Formula, Case, Functional, Remark, "Rh 3d5/2 binding energy (referenced to the Fermi level, calibrated to one measured line) [eV]", Rh 3d5/2 CLS relative to the substrate component [eV]
clean Rh(111) surface, "surface Rh atom (bonded to 9 Rh, and to C and S of the adsorbate; 0.2 Å above the adsorbate-free surface's top heavy atom) beside reacted thiophene (rearranged), coverage 1.01 × 10¹⁴ cm⁻²", PBEsol ΔSCF on r²SCAN+rVV10 geometries, "its lab check passed, but had no case like this; other products may be lower", 307.37, 0.15